Computed values

β-Si₃N₄ in P6₃/m, B–C complex (B_{Si}–C_{N}), N site, CN = 3 (Si), d_avg = 1.73 Å, M = 0 μB (q = 0), 1 μB (q = -1); DFT (r2SCAN) (remark: from an extrapolated curve; such barriers missed their lab check, and real ones can be far lower); classical e⁻ capture barrier (CCD curve crossing, q_initial = 0) 0.05 eV
(101) surface of α-cristobalite SiO₂ with 4.9 Q³ silanols/nm², band of the O-H stretch of weakly hydrogen-bonded OH bonded to Si (the higher in wavenumber of 2 such; one mode per cell) at the reacting site before the step O-HfBr3* + H → O-HfBr2* + HBr (earlier: HfBr4 binds at O-H and loses Br as HBr), slab model with a cell area of 1.6 nm²; r²SCAN+rVV10 (remark: such values missed their lab check in r2SCAN+rVV10; rough for a hydrogen-bonded group); band position with Morse anharmonic correction 3562 cm⁻¹
P-4m2 InAlP₂ doped with 6.8×10^20 cm^-3 O on P sites (3.12% substitution), periodically doped ordered alloy, neutral impurities, r2SCAN cell parameters from before doping, excluding SOC; DFT (r2SCAN) (remark: not checked against measurements); separation above the conduction band edge of the valley at 0.21 of the way from Γ to Z, undoped host 0.134 eV; doping-induced change in the energy of the conduction valley at 0.21 of the way along Γ→Z relative to the CBM -0.020 eV; R-valley energy referenced to the CBM in the undoped host 0.267 eV; variation with doping of E_c,R − E_CBM 0.037 eV
amorphous ternary oxide containing indium and zinc in a mole ratio of 1 to 3, O atom (bonded to 1 In and 3 Zn at 1.95 to 2.28 Å) (the higher in coupling of 2 such), undefected host, quenched structure no. 5; LAK on r²SCAN geometries (remark: such values missed their lab check; a learned potential made the glass); nuclear quadrupole coupling constant C_Q of ¹⁷O 2.82 MHz
a-Al₂SiO₅, reaction Al-O + H2 → Al-H + H-O of one molecule with one Al-O bond, for the bond with the lowest-lying transition state identified; PBE0-D3(BJ) on r²SCAN+rVV10 geometries (remark: barely checked against measurements; a learned potential made the glass; probably about 0.2 eV too low, to judge by coupled cluster on molecules; the search is unsure in glasses with a metal); activation energy relative to the molecule's lowest-energy state next to the bond 0.80 eV
added oxygen atom in amorphous W₃₉Si₂₃N₃₈, arithmetic mean over the sampled cells, lowest-energy position; DFT (r2SCAN) (remark: a most stable site has a host atom moved to another place, and a lower one may have been missed; a learned potential made the glass); minimum O–host separation 1.66 Å; nearest-neighbour count of O 2.7
clean Al(111) surface after addition of 14.5 O/nm², recoil ejection of O from the surface, individual trajectory of oxygen recoiling perpendicularly outward from the very top of the slab, initial kinetic energy 11.43 eV, 3 O–Al bonds to the surface, 0 K, 0.83 nm² cell; r²SCAN molecular dynamics; elevation of O relative to its starting height at an elapsed time of 4.69 fs 0.54 Å; elevation of O relative to its starting height at an elapsed time of 10.04 fs 1.07 Å; elevation of O relative to its starting height at an elapsed time of 15.58 fs 1.51 Å; elevation of O relative to its starting height at an elapsed time of 24.03 fs 2.04 Å; elevation of O relative to its starting height at an elapsed time of 34.04 fs 2.57 Å; elevation of O relative to its starting height at an elapsed time of 43.59 fs 3.02 Å
c-BN, H–H complex (Hᵢ–Hᵢ), charge +1, spin 1/2, about C3v symmetry, nucleus: N with 4 B at 1.51 to 1.58 Å, 2.01 Å from the atom with the most spin, mean of 3 alike; hybrid DFT (HSE06) (remark: this charge is never the stable one); a_iso(¹⁴N) 5.89 MHz; ¹⁴N dipolar HFCC A_dip (A∥ = A_iso + 2A_dip) 2.72 MHz; ¹⁴N quadrupole coupling constant e²qQ/h 0.77 MHz; η_Q 0.51; ∫(ρ↑ − ρ↓) dV over the atom's Voronoi cell 0.036 electrons; N_s↑ − N_s↓ in the atom's PAW sphere 0.002 electrons